| compound | space group | system | functional | remark | result |
|---|---|---|---|---|---|
| BaBe(PO4)F | Cc | at 300 K | r2SCAN | - | phonon thermal conductivity (κph) 2.0 W/(m K); monoisotopic lattice thermal conductivity 2.0 W/(m K); lattice thermal conductivity of a polycrystal with 100 nm grains 1.7 W/(m K); thermal diffusivity of the lattice 0.93 mm²/s; constant-volume heat capacity 2.18 MJ/(m³ K); anharmonic phonon linewidth as a percentage of phonon frequency (weighted by heat capacity) 2.2 |
| Fe1 O6 Sb1 Sn1 | P4_2nm | temp. 600 K | r²SCAN+U | - | a-axis lattice thermal conductivity 10 W/(m K); b-direction phonon thermal conductivity kph 10 W/(m K); lattice thermal conductivity κl in the c direction 12 W/(m K) |
| Ba1 Sb2 Sr2 | P-3m1 | temp. 600 K | r²SCAN+rVV10 | - | phonon thermal conductivity (κph) 0.93 W/(m K); monoisotopic lattice thermal conductivity 0.93 W/(m K); lattice thermal conductivity of a polycrystal with 100 nm grains 0.77 W/(m K); thermal diffusivity of the lattice 0.95 mm²/s; constant-volume heat capacity 0.98 MJ/(m³ K); anharmonic phonon linewidth as a percentage of phonon frequency (weighted by heat capacity) 4.9 |
| Ba1 S3 Sr2 | P-3m1 | temp. 300 K | r²SCAN+rVV10 | - | phonon thermal conductivity (κph) 5.9 W/(m K); monoisotopic lattice thermal conductivity 5.9 W/(m K); lattice thermal conductivity of a polycrystal with 100 nm grains 3.5 W/(m K); thermal diffusivity of the lattice 4.3 mm²/s; constant-volume heat capacity 1.36 MJ/(m³ K); anharmonic phonon linewidth as a percentage of phonon frequency (weighted by heat capacity) 1.3 |
| hexagonal FeInO3 | P6_3/mmc | temp. 300 K | r²SCAN+U | - | phonon thermal conductivity (κph) 21 W/(m K); monoisotopic lattice thermal conductivity 21 W/(m K); lattice thermal conductivity of a polycrystal with 100 nm grains 11 W/(m K); thermal diffusivity of the lattice 7.7 mm²/s; constant-volume heat capacity 2.73 MJ/(m³ K); anharmonic phonon linewidth as a percentage of phonon frequency (weighted by heat capacity) 1.5 |
| Ba2 Li2 S5 U1 | C2/m | temp. 600 K | r2SCAN | - | a-axis lattice thermal conductivity 1.1 W/(m K); b-direction phonon thermal conductivity kph 2.0 W/(m K); lattice thermal conductivity κl in the c direction 0.86 W/(m K) |
| As1 In3 Te3 | Cm | temp. 600 K | r²SCAN+rVV10 | - | phonon thermal conductivity (κph) 1.0 W/(m K); monoisotopic lattice thermal conductivity 1.0 W/(m K); lattice thermal conductivity of a polycrystal with 100 nm grains 0.84 W/(m K); thermal diffusivity of the lattice 0.83 mm²/s; constant-volume heat capacity 1.23 MJ/(m³ K); anharmonic phonon linewidth as a percentage of phonon frequency (weighted by heat capacity) 4.1 |
| Cu3MoS4 | P-43m | at 300 K | r2SCAN | metallic, and in good metals electrons carry most of the heat; the lattice part leaves out scattering by electrons, so may be too high | phonon thermal conductivity (κph) 3.2 W/(m K); monoisotopic lattice thermal conductivity 3.2 W/(m K); lattice thermal conductivity of a polycrystal with 100 nm grains 2.1 W/(m K); thermal diffusivity of the lattice 1.7 mm²/s; constant-volume heat capacity 1.86 MJ/(m³ K); anharmonic phonon linewidth as a percentage of phonon frequency (weighted by heat capacity) 2.5 |
| Ca2GeO4 | Fddd | at 600 K | r2SCAN | - | a-axis lattice thermal conductivity 3.2 W/(m K); b-direction phonon thermal conductivity kph 3.9 W/(m K); lattice thermal conductivity κl in the c direction 4.2 W/(m K) |
| Sm2Be2GeO7 | P-421m | at 300 K | r2SCAN | - | phonon thermal conductivity (κph) 7.0 W/(m K); monoisotopic lattice thermal conductivity 7.1 W/(m K); lattice thermal conductivity of a polycrystal with 100 nm grains 3.7 W/(m K); thermal diffusivity of the lattice 2.8 mm²/s; constant-volume heat capacity 2.52 MJ/(m³ K); anharmonic phonon linewidth as a percentage of phonon frequency (weighted by heat capacity) 1.8 |
| Ba7 O21 Ta4 Ti2 | R-3m | temp. 600 K | r2SCAN | - | phonon thermal conductivity (κph) 2.0 W/(m K); monoisotopic lattice thermal conductivity 2.0 W/(m K); lattice thermal conductivity of a polycrystal with 100 nm grains 1.8 W/(m K); thermal diffusivity of the lattice 0.74 mm²/s; constant-volume heat capacity 2.77 MJ/(m³ K); anharmonic phonon linewidth as a percentage of phonon frequency (weighted by heat capacity) 4.5 |
| Cu2 Hg1 O4 | I4_1/a | temp. 600 K | r2SCAN | - | phonon thermal conductivity (κph) 2.8 W/(m K); monoisotopic lattice thermal conductivity 2.8 W/(m K); lattice thermal conductivity of a polycrystal with 100 nm grains 2.3 W/(m K); thermal diffusivity of the lattice 0.81 mm²/s; constant-volume heat capacity 3.47 MJ/(m³ K); anharmonic phonon linewidth as a percentage of phonon frequency (weighted by heat capacity) 3.9 |